Computed values

Ga₄Al₂P₃As₃ (space group P1) by r²SCAN => calculated bandgap energy 1.73 eV
SnIn (space group C2/m) by AM05 (remark: doubtful: it includes the strain energy of another functional's geometry) => formation energy 0.03 eV/atom
SnSi3 (space group P-4m2) by GGA-PBEsol => ρλ along the c-axis 6.981 10⁻¹⁶ Ω m²
Sn₂SSe₂Te (space group Pm) by DFT-LDA => density of electronic states g(E) within roughly 0.2 eV on either side of the Fermi level 0.123 states/eV per atom